First-principles data

According to r2SCAN+U shifted to the HSE06 gap, SrMnF5 [C2/c] has a photon energy at which the direct absorption coefficient reaches 1 μm⁻¹ of 4.21 eV, a theoretical blueshift of the absorption onset from the bandgap of 0.19 eV, a photon energy at which the direct absorption coefficient reaches 10 μm⁻¹ of 6.71 eV, an absorption coefficient at 589 nm from direct transitions of 0.00 per μm and an ideal solar cell efficiency for a 0.5 μm thick absorber with direct absorption only of 0.0 %.

At the r2SCAN shifted to the HSE06 gap level, Cs2Rb3PuO6 [C2/m] shows a photon energy at which the direct absorption coefficient reaches 1 μm⁻¹ of 3.49 eV, a theoretical blueshift of the absorption onset from the bandgap of 0.09 eV, a photon energy at which the direct absorption coefficient reaches 10 μm⁻¹ of 3.56 eV, an absorption coefficient at 589 nm from direct transitions of 0.00 per μm and an ideal solar cell efficiency for a 0.5 μm thick absorber with direct absorption only of 1.3 %.